DFT results

Ti2GaC MAX phase, +2.4% strain applied along the [0001] axis | PBEsol | density of states within about 0.2 eV of the Fermi level 0.338 states/eV per atom | energy relative to the unstrained cell 5.886 meV/atom | uniaxial stress, positive in tension 6.020 GPa
Mn3Ni5 in R-3m, at 2.5 GPa | PBEsol (remark: doubtful) | largest spin moment on one atom 0.147 μB
Na2ZrF6 in P-31m | PBEsol (remark: doubtful) | electron effective mass 5.95 electron masses
cubic Ta6GeSb in No. 200 | MACE-MPA-0 (machine-learned potential) | shear modulus (Hill average) 77.96 GPa | Young's modulus (Hill average) 209.6 GPa | elastic constant C11 352.5 GPa | elastic constant C12 159.6 GPa | elastic constant C44 67.59 GPa | Poisson's ratio (Hill average) 0.344
tetragonal Sc3HfZn4 in No. 123 | r²SCAN+SOC | volume 18 Å³ per atom
trigonal Ga4Al2PSb5 in No. 156 | PBEsol0 | calculated band gap 1.1 eV
Ge3Si2C in Cm, +2% biaxial strain in the (001) plane, other dimensions held | GFN1-xTB (tight binding) (remark: doubtful: the gap is so narrow that the bands may be crossed or inverted) | calculated band gap 0.1 eV
Cu2ZnGeTe4 in Ama2 | HSE06 | calculated smallest direct gap 0.353 eV